DFT results

## WMoS$_4$ (space group R$\bar{3}$m)
r²SCAN+rVV10 results
formation energy: -0.95 eV/atom

## TiTaW$_2$ (space group Fm$\bar{3}$m)
DFT (r2SCAN) results
K$_0$: 228 GPa

## sulvanite (Cu$_3$VS$_4$), temperature: 300
r²SCAN+rVV10 results
highest principal lattice thermal conductivity (LTC) at 300 K from an r2SCAN phonon BTE calculation: 10.84 W m⁻¹ K⁻¹
isotopically pure average lattice thermal conductivity at 300 K (r2SCAN, BTE): 10.96 W m⁻¹ K⁻¹
relative weight of four-phonon processes in the scattering of heat-conducting phonons at 300 K (r2SCAN Boltzmann transport): 13.0 %
phonon MFP at 50% of cumulative κ$_L$ at 300 K from the Boltzmann transport equation with r2SCAN: 173.7 nm
phononic thermal conductivity κ$_{ph}$ parallel to the crystallographic a axis at 300 K from the BTE at the r2SCAN level: 10.84 W m⁻¹ K⁻¹
κ$_{ph}$(300 K) parallel to b from the Peierls–Boltzmann equation at the r²SCAN level: 10.84 W m⁻¹ K⁻¹

## Ga$_3$GeO$_6$ (space group Ia$\bar{3}$)
DFT (r2SCAN) results
lowest plasma energy E$_p$ over electric-field directions: 2.11 eV
principal plasma energy ratio ħω_p,mid/ħω_p,max: 1
solar absorptance of a flat surface: 78 %
luminous transmittance in daylight (10 nm film): 77 %
−ε$_1$/ε$_2$ at 633 nm: 0.00
R(633 nm): 28 %

## Li$_2$CuTiO$_4$ (space group C2/m)
r²SCAN+U results
lowest optical phonon frequency at Γ: 108 cm-1

## SiB$_3$ (space group Imma), (301) surface
DFT (r2SCAN) results
remark: may be polar
surface energy σ: 2.28 J m-2

## AlGe$_2$Si$_2$As (space group Imm2)
DFT (r2SCAN) results
magnetic moment per atom: 0.00 μ_B/atom

## Zn$_6$Ge$_5$SiAs$_{12}$ (space group I$\bar{4}$), wavelength: 630, thickness: 500, diameter: 5, bias: 0, gap: HSE06, bands: semilocal, hole mobility: 600
a device simulation on DFT inputs results
remark: with an input set by hand
hole drift mobility in the photodiode: 600.0 cm²/Vs

## Sb$_2$O$_2$ClF (space group Pc)
r²SCAN+rVV10 results
formation energy: -1.57 eV/atom

## PbSn$_7$O$_{16}$ (space group P2)
r²SCAN+rVV10 results
theoretical energy gap: 1.60 eV

## MgZnAl2Sb2Te2 (space group P3m1)
DFT (r2SCAN) results
magnetic moment per atom: 0.00 μ_B/atom

## LaBe$_2$B$_3$O$_8$ (space group Cc)
HSE06 with spin-orbit coupling results
E$_g$,dir − E$_g$ (HSE06+SOC): 0.01 eV
spin–orbit lowering of the HSE06 gap E$_g$: -0.01 eV